First-principles data

[vdW-DF2] GaPt2Zr2(010) surface (C2/c, no. 15), 8.4 Å slab: vacuum work function = 4.17 eV
[HSE06] CuPt3Sc3Ge2(10-10) surface (P-62m, no. 189), 11.4 Å slab: vacuum work function = 3.99 eV
[r2SCAN] CaZn3Ga (I4mm), (100) surface, 6.3 Å film: vacuum work function = 3.82 eV
[PBEsol] Al5NiCo2Ru2, (11-20)-cut slab, approximately 8 Å thick, indexed in the ordered unit cell, with Si on the outermost Al sites: vacuum work function = 5.11 eV
[PBEsol] Zn5Co6Hf, (010)-cut slab, ≈12-Å-thick layer, film plane {110} in the underlying cubic frame: vacuum work function = 4.77 eV
[HSE12] Sn5S6Se4, As replacing S (AsS) (site 2 of 3) in a sheet, site fraction 1/12 (remark: doubtful): vacuum work function = 6.59 eV
[r2SCAN] BaSbAs(11-20) surface (P3m1, no. 156), 7.2 Å slab: vacuum work function = 3.13 eV
[HISS+SOC] CuAl2, (010)-cut slab, approx. thickness: 8 Å, orientation: {110} (parent cubic basis), substitution: Ni for outermost Cu: vacuum work function = 4.01 eV
[HSEsol] Tl3Yb, (111)-cut slab, thickness ≈ 8 Å: vacuum work function = 3.62 eV
[r2SCAN] Y2PTe(11-20) surface (P63/mmc, no. 194), 10.1 Å slab: vacuum work function = 3.23 eV
[SOGGA] Ti6WIr5 (Cmmm), (010) surface, 6.4 Å film: vacuum work function = 4.47 eV
[HSE06] Pd8Fe2Sb(100) surface (C2/m, no. 12), 6.7 Å slab: vacuum work function = 4.36 eV
[r2SCAN] Al4Pt2Mn(10-11) surface (R-3m, no. 166), 10.8 Å slab (remark: doubtful): vacuum work function = 4.60 eV
[LDA] Ga2Al3As4Sb (Imm2), (010) surface, 6.1 Å film (remark: doubtful): vacuum work function = 4.94 eV
[HSE06] In2AsSb(010) surface (C2/m, no. 12), 10.1 Å slab: vacuum work function = 4.55 eV
[WC] BaPdZnAl (R3m), (11-20) surface, 10.9 Å film: vacuum work function = 2.77 eV